Within r2SCAN+rVV10//rev-vdW-DF2, the reaction IrF6(g) + 3 HCHO(g) → Ir(s) + 3 CO(g) + 6 HF(g) (remark: this method missed its lab check, putting depositions too far uphill) is found to have a ΔE<sub>el</sub> for the reaction of -4.52 eV, a reaction free energy at 200 °C with each gas at 1 bar of -8.03 eV, a reaction free energy at 300 °C with each gas at 1 bar of -8.72 eV and a reaction free energy at 400 °C with each gas at 1 bar of -9.43 eV. Within rev-vdW-DF2//r2SCAN+rVV10, the reaction H(g) → H(surface) on initially unpassivated copper (110) surface with hydrogen adsorbed to an areal density of 1.4 atoms/nm² (surface area of 0.72 nm² per cell) (remark: r2SCAN+rVV10 missed its lab check) is found to have a ΔE<sub>r</sub> averaged over coverage from 0 to this value of -2.56 eV. Within HSE06-D3(BJ)//r2SCAN+rVV10 with a CCSD(T) cluster correction, the reaction SiH3* + H* → SiH2* + H2(g) (elimination from an adsorbed fragment; the group's H leaves with the other site's H, and its Si atom bonds to that site) at neighbouring atoms of two dimers in one row (Ge-SiH3 and Ge-H) on otherwise H-covered Si(001) with a (2×1) reconstruction (A = 2.36 nm² per surface cell) (remark: not checked against measurements) is found to have a reaction energy ΔE<sub>r</sub> to the isolated products of 1.14 eV, an energy change of reaction up to the adsorbed products of 1.08 eV and an E<sub>des</sub> of the gaseous product of 0.06 eV. Within r2SCAN meta-GGA, an In atom (neighbours O at 2.08, 2.11, 2.21, 2.22 and 2.32 Å; nearest metal Zn at 3.19 Å; 2.2 Å from the defect) at an O vacancy (charge +2; the missing O was bonded to 3 In; nearest metals In at 2.2 Å, In at 2.2 Å, In at 2.7 Å, In at 3.4 Å and In at 3.6 Å) in amorphous indium gallium zinc oxide with an atomic ratio of In:Ga:Zn = 3:1:1 (remark: not checked against measurements; a learned potential made the glass; includes a lasting rearrangement of the glass; without the cell's charged background, about 0.2 eV higher per unit of positive charge; with the core hole its sign may differ) is found to have an initial-state In 1s core-level binding energy shift relative to the In average in the defect-free film of 0.44 eV and an initial-state contribution to the In 1s binding energy shift, referenced to the same atom with no defect present of 0.36 eV. The reaction Cu* + 2 Cl* + 2 C2H6(g) → Cu vacancy + Cu(C2H5)2(g) + 2 HCl(g) at a top Cu atom (originally bonded to 4 Cl) on CuCl2(001) (1.67 nm² cell) was studied in rev-vdW-DF2//r2SCAN+rVV10 (remark: r2SCAN+rVV10 missed its lab check on which materials etch; a lower magnetic state may exist; its electronic state is in doubt), where its overall reaction energy, normalised to the number of atoms removed equals 5.61 eV. a V_O–H complex near the Si(001)/Si<sub>4</sub>O<sub>5</sub>N<sub>2</sub> interface (0.3 Å into the a-Si<sub>4</sub>O<sub>5</sub>N<sub>2</sub> from interface 1) was studied in HSE06 hybrid DFT (remark: one site in one model), where its total spin moment in charge state 0 equals 1 μ_B, its shortest bond length of the H atom, to Si, charge state 0 equals 1.473 Å, its IAO charge of the H atom, charge state 0 equals -0.18 e and its highest Hirshfeld atomic spin density, on Si, q = 0 equals 0.48 μ_B. A complex of a substitutional C impurity at the O site and a H interstitial in HfO<sub>2</sub> (space group Pca2<sub>1</sub>, No. 29) (charge -1, at a 4-fold site of O, C1 symmetry, local vibrational mode: the highest of 3, mainly a stretch of C-H) was studied in r2SCAN meta-GGA, where its 1D anharmonic fundamental frequency along this mode equals 2835 cm⁻¹, its anharmonic wavenumber of the first overtone equals 5519 cm⁻¹, its anharmonic fundamental wavenumber with deuterium substituted for hydrogen equals 2114 cm⁻¹, its anharmonic H/D frequency ratio equals 1.341 and its relative anharmonic correction to the harmonic frequency equals -5.0 %. Within r2SCAN+rVV10, GeMe4 adsorbed on hydroxylated α-Al2O3(0001), with 15.3 bridging OH per nm² (associative (non-dissociative) adsorption at 0.73 nm⁻²) is found to have an adsorption-induced deformation energy of the surface of 0.00 eV, a deformation energy of the adsorbate of 0.03 eV, an interaction energy between the deformed adsorbate and the deformed surface of -0.48 eV and an E<sub>c</sub>^nl contribution to E<sub>ads</sub> of -0.30 eV. Within ωB97M-V//ωB97X-D3(BJ), the gas-phase dissociation GaF3(py)⁻ → GaF3⁻ + pyridine (py: pyridine) (remark: not checked against measurements) is found to have an energy change on dissociation at 0 K of 1.13 eV. Within r2SCAN on r2SCAN+rVV10 geometries, a Cl atom (bonded to Si of the surface) of reacted ZrCl4 (split into Cl3FZr (with F from the slab, on F) and Cl (on Si)) on Si(100)-(2×1):F with F–Si–Si–F dimers (0.85 nm⁻² coverage) (remark: other products may be lower) is found to have a net Bader charge of the chlorine atom in the ground state of -0.72 e, a Bader charge on core-ionised Cl, counting the hole's positive charge of -0.01 e and a screening electrons gained by the adsorbate with the core hole (Bader count, which overstates charge transfer) of 0.24. Al(hfac)Cl2 adsorbed on Al-terminated θ-CuAl2(001) (hfac: hexafluoroacetylacetonate) was studied in optB88-vdW//rev-vdW-DF2 (remark: the same calculation in rev-vdW-DF2 missed its lab check on binding energies), where its Gibbs free energy change on adsorption (harmonic) at 200 °C and 10 Pa equals -1.40 eV, its Gibbs free energy change on adsorption (harmonic) at 300 °C and 10 Pa equals -1.09 eV and its Gibbs free energy change on adsorption (harmonic) at 400 °C and 10 Pa equals -0.79 eV. A Ga atom (bonded to 4 O; 3.29 Å from the defect) at an O vacancy holding one H (charge +1; as H on metal; the missing O was bonded to 2 In and 1 Zn; nearest metals Zn at 1.9 Å, In at 2.1 Å, In at 2.3 Å, Ga at 3.2 Å and Ga at 3.3 Å) in melt-quenched amorphous InGaZnO<sub>4</sub> (quench rate 270 K/ps) was studied in HSE06 on r2SCAN geometries (remark: such values missed their lab check; a learned potential made the glass), where its C_Q (e²qQ/h) of ⁷¹Ga equals 18.8 MHz.